Simulation summary

amorphous In-Zn oxide (In:Zn = 1:3), O atom (bonded to 2 In and 2 Zn; 3.18 Å from the defect) at interstitial H (charge -1; as a hydroxyl; nearest metals Zn at 2.3 Å, Zn at 2.4 Å, Zn at 2.5 Å, Zn at 2.5 Å and Zn at 2.5 Å) by r2SCAN meta-GGA (remark: not checked against measurements; a learned potential made the glass; it may ionize in a larger cell; metals trap two of the electrons, and in HSE06 such forms are almost never as stable as charge +1; without the cell's charged background, about 0.2 eV higher per unit of positive charge; with the core hole its sign may differ) => initial-state O 1s binding-energy shift (relative to its element's mean in the defect-free film) 0.27 eV, initial-state O 1s binding-energy shift (relative to the same atom without the defect) 0.13 eV
tetragonal NbAl3 [I4/mmm, No. 139], D022 structure, in shear on (001) along [010], other stresses relaxed by r2SCAN meta-GGA => stiffness of the softest long-wavelength acoustic wave (at 17.5% shear strain) 40.3 GPa
wurtzite AlN [P6_3mc, No. 186], germanium at the aluminum position complexed with a vacancy on the nitrogen sublattice (GeAl–VN), net spin 1 μB at charge -1 and 0 μB at charge -2, in a metastable form at charge -1 by DD-r²SCAN (remark: one charge is never the lowest (negative U); a lower electronic state was found; such values missed their lab check) => emission width at 0 K (electron capture at charge -1) 0.49 eV, emission width at 0 K (hole capture at charge -2) 0.47 eV
cubic RuAl [Pm-3m, No. 221], Si_Al-O_i pair, CsCl type structure, 108-site supercell, 4.46 Å apart, sharing no host neighbours, O beside 2 Al and 2 Ru by r2SCAN meta-GGA => shortest O-Al distance 1.81 Å
hexagonal MoC [P-6m2, No. 187], titanium at an interstitial site (Ti_i) by optB86b-vdW on r²SCAN geometries (remark: not checked against measurements; it pushes an atom of Mo off its site) => solution energy (against bulk Ti) 6.95 eV
Ta5N6 [P63/mcm], In migration by the interstitial mechanism by r2SCAN meta-GGA => Bader charge of In (in the lowest state) 1.79 e, magnetic moment of In (in the lowest state) 0 μB, relaxation volume (in the lowest state) 12.8 Å³, shortest In-N distance (in the lowest state) 2.14 Å
LiF(100), ligand transfer F* + In(CH3)3 → CH3* + InF(CH3)2, which hands CH3 to a top Li atom (originally bonded to 5 F), 1.18 nm² cell by r²SCAN+rVV10 (remark: the ligand ends on another atom) => C-Li distance in the product between the atoms that were meant to bond 4.58 Å
gas-phase formation of Mo(OH)3Cl2 and HCl from Mo(OH)2Cl3 and H2O by protonolysis by CCSD(T)//ωB97X-D3(BJ) (remark: the same calculation in ωB97M-V missed its lab check on transition metals' reaction enthalpies) => reaction enthalpy at 298 K 7.6 kJ/mol
a-In-Zn-O (cation ratio In:Zn = 2:1), O atom (bonded to 3 In and 1 Zn at 1.91 to 2.33 Å), defect-free, quenched sample 6 by r²SCAN with semicore states (remark: such values missed their lab check; a learned potential made the glass) => quadrupole coupling C_Q of ¹⁷O 2.89 MHz
originally adsorbate-free Si(100) with buckled dimer rows in p(2×2) order, with 1.7 S nm⁻² added by adsorption, 1.18 nm² cell by RPBE//r²SCAN+rVV10 (remark: r2SCAN+rVV10 missed its lab check on level shifts) => shift of the vacuum level from the unmodified surface (against the potential deep in the slab) 0.12 eV
A-type La2O3, scandium at the lanthanum position complexed with a vacancy on the lanthanum sublattice (ScLa–VLa), in the lowest form on its migration path by DD-r²SCAN (remark: a rival form or path lies close; not checked against measurements) => relaxation volume (charge -3, Fermi level at the valence band top) 1.2 Å³, relaxation volume (charge -3, Fermi level at the conduction band bottom) -0.2 Å³
surface-hydroxylated m-HfO2(-111) (2.3 OH_t and 2.3 OH_br per nm²), surface O atom (bonded to 3 Hf, and to Al of the adsorbate; 1.6 Å below the adsorbate-free surface's top heavy atom) beside the adsorbed product of the step O-H* + O-AlMe(OiPr)* → (O)2Al(OiPr)* + CH4 (earlier: AlMe2(OiPr) monomer binds at O-H and loses Me as CH4), coverage 0.76 per nm² by r²SCAN on r²SCAN+rVV10 geometries (remark: the product may have lower forms) => Bader charge of O (ground state) -1.44 e, Bader charge of O (with the core hole, counting its charge) -0.87 e
reaction TiCpCl3(g) + Si3H8(g) → TiSi2(s) + CpH(g) + SiCl2(g) + 3 H2(g) + HCl(g) by ωB97M(2) with measured sublimation enthalpies and rev-vdW-DF2's formation energy of the solid (remark: the same calculation in ωB97M-V missed its lab check) => reaction enthalpy at 298 K 2.05 eV
polar orthorhombic ZrO2 with Ce substituting for 12.5% of the cations, (111) film at -2% biaxial strain, one quasi-random Zr28Ce4O64 cell, uniform polarization reversal with the polar and spacer layers swapping roles by HSE06 on r²SCAN+rVV10 geometries => calculated band gap (at the transition state) 4.0 eV
elementary step Ta(CH3)3(NH2)Cl2* → Ta(CH3)3(NH)Cl2* + H* on the N-terminated (10-11) surface of ε-phase TaN by rev-vdW-DF2 => N-H distance in the transition state (breaking bond) 1.54 Å, magnitude of the transition state's imaginary frequency (rigid slab) 1330 cm-1, net Bader charge on the adsorbate in the transition state -1.27 e, zero-point correction to the forward barrier -0.23 eV
θ-Al2O3 [C2/m], interstitial Ru, in the lowest form on its migration path by r2SCAN meta-GGA (remark: the supercell may bias an open shell's anisotropy; not checked against measurements) => lowest principal value of the elastic dipole (positive if it expands the crystal) (charge +1, Fermi level at the valence band top) 5.9 eV, middle principal value of the elastic dipole (positive if it expands the crystal) (charge +1, Fermi level at the valence band top) 18.4 eV, highest principal value of the elastic dipole (positive if it expands the crystal) (charge +1, Fermi level at the valence band top) 30.5 eV